When CS2 [R-3c] (at 4 GPa) is calculated with B3PW91, the computed minimum vertical band gap is 3.530 eV.